CoAu2Cu in C2/m, +1% biaxial strain in the (100) plane | DFT (LDA) | density of states within about 0.2 eV of the Fermi level 1.112 states/eV per atom | mean Fermi velocity 2.522 10⁵ m/s | spin polarisation near the Fermi level -73.24 % | largest spin moment on one atom 1.625 μB
Si5C in P3m1 | DFT-PBEsol | density of states within about 0.2 eV of the Fermi level 0.134 states/eV per atom | Drude plasma energy (mean over directions) 1.997 eV | Drude plasma energy (in the basal plane) 2.218 eV | Drude plasma energy (along c) 1.458 eV | resistivity times mean free path, ρλ (mean over directions) 53.88 10⁻¹⁶ Ω m² | resistivity times mean free path, ρλ (in the basal plane) 44.66 10⁻¹⁶ Ω m²
PtTiSe4 in P-3m1 | DFT (LDA) | density of states within about 0.2 eV of the Fermi level 0.292 states/eV per atom
HfZrCN in R3m, lattice fixed to that of TiHfCN | MS2 | density of states within about 0.2 eV of the Fermi level 0.205 states/eV per atom | mean Fermi velocity 9.552 10⁵ m/s
SnCuAg2 in P2_1/m, +1% axial strain in the [001] direction | LDA (VWN) | density of states within about 0.2 eV of the Fermi level 0.249 states/eV per atom
GaInSbCl in P3m1, lattice fixed to that of InGaSbBr | rev-vdW-DF2 | density of states within about 0.2 eV of the Fermi level 0.268 states/eV per atom
TaGe in F-43m | rVV10 | density of states within about 0.2 eV of the Fermi level 0.868 states/eV per atom | mean Fermi velocity 3.596 10⁵ m/s
PtCuIn in F-43m | DFT-r2SCAN | density of states within about 0.2 eV of the Fermi level 0.384 states/eV per atom | mean Fermi velocity 10.07 10⁵ m/s
TaMoSe3Te, sheet, +2% biaxial strain in its plane | DFT (LDA) | density of states within about 0.2 eV of the Fermi level 0.576 states/eV per atom | energy relative to the unstrained cell 7.773 meV/atom | mean in-plane stress, positive in tension 2.195 N/m
AlCoAg2 in P4/mmm, under 4 GPa pressure | WC (remark: doubtful) | density of states within about 0.2 eV of the Fermi level 0.559 states/eV per atom
Si3C in R3m, -3% axial strain in the [0001] direction | PBE+D3(BJ) | density of states within about 0.2 eV of the Fermi level 0.166 states/eV per atom | mean Fermi velocity 6.324 10⁵ m/s | uniaxial stress, positive in tension -6.646 GPa
Nb2FeNaO6 in P4/mmm, under 10 GPa pressure | DFT-r2SCAN | density of states within about 0.2 eV of the Fermi level 0.418 states/eV per atom | spin polarisation near the Fermi level -68.43 % | largest spin moment on one atom 3.286 μB
GaInPSb in Pm, (001) biaxial strain, ε = -1.5% | DFT-PBE | density of states within about 0.2 eV of the Fermi level 0.065 states/eV per atom | energy relative to the unstrained cell 4.121 meV/atom | mean in-plane stress, positive in tension -1.562 GPa
Mn3MoGe4 in R3 | DFT-PBE | density of states within about 0.2 eV of the Fermi level 0.547 states/eV per atom | spin polarisation near the Fermi level 14.29 % | largest spin moment on one atom 2.450 μB
Sn2Ni3Sb2 in C2/m, -1.5% axial strain in the [001] direction | DFT-PBE | density of states within about 0.2 eV of the Fermi level 0.400 states/eV per atom
InAu2 in P6_3/mmc | WC | density of states within about 0.2 eV of the Fermi level 0.269 states/eV per atom
Rh2LaAs2 in P4/nmm | PW91 | density of states within about 0.2 eV of the Fermi level 0.682 states/eV per atom
In3B2P3Sb2 in R3m, under 4 GPa pressure | DFT-PBE | density of states within about 0.2 eV of the Fermi level 0.256 states/eV per atom
MoTaGe2Si2 in Amm2 | DFT-r2SCAN | density of states within about 0.2 eV of the Fermi level 0.273 states/eV per atom
cubic V3Si | DFT-PBEsol | density of states within about 0.2 eV of the Fermi level 1.483 states/eV per atom
GeSi3C3Sn in P3m1, at 3 GPa | DFT-r2SCAN | density of states within about 0.2 eV of the Fermi level 0.127 states/eV per atom
V2Hf2GeSi in P4mm | DFT-PBE | density of states within about 0.2 eV of the Fermi level 0.442 states/eV per atom
La2BiAlO6 in P4/mmm | LAK (remark: doubtful) | density of states within about 0.2 eV of the Fermi level 0.239 states/eV per atom
NiPtSi2 in Pmn2_1, -0.5% axial strain in the [010] direction | AM05 | density of states within about 0.2 eV of the Fermi level 0.265 states/eV per atom
ordered Hf0.5Ti0.5Si in P2_1/m, -2.4% axial strain in the [001] direction | DFT-PBEsol | density of states within about 0.2 eV of the Fermi level 0.265 states/eV per atom | energy relative to the unstrained cell 5.172 meV/atom | uniaxial stress, positive in tension -4.444 GPa
Ni4ZnO5 in Immm, -1.5% biaxial strain in the (001) plane | DFT-PBE | density of states within about 0.2 eV of the Fermi level 0.451 states/eV per atom | spin polarisation near the Fermi level 3.55 % | largest spin moment on one atom 1.490 μB
Mn4WVCr2 in R-3m | revPBE | density of states within about 0.2 eV of the Fermi level 1.282 states/eV per atom
ScInO3 in Pm-3m | DFT-PBEsol | density of states within about 0.2 eV of the Fermi level 0.501 states/eV per atom
Ti3S5Se in P3m1 | PBE+D3(BJ) | density of states within about 0.2 eV of the Fermi level 0.206 states/eV per atom | shear modulus (Hill average) 34.09 GPa | Young's modulus (Hill average) 81.58 GPa | elastic constant C11 140.1 GPa | elastic constant C12 27.84 GPa | elastic constant C13 13.18 GPa
VPbN2 in R-3m | LAK (remark: doubtful) | density of states within about 0.2 eV of the Fermi level 0.286 states/eV per atom
NbSnSr2O6 in Pmm2 | DFT-PBEsol | density of states within about 0.2 eV of the Fermi level 0.271 states/eV per atom
NaTl-type ZnLi | DFT-PBEsol | density of states within about 0.2 eV of the Fermi level 0.304 states/eV per atom | mean Fermi velocity 10.21 10⁵ m/s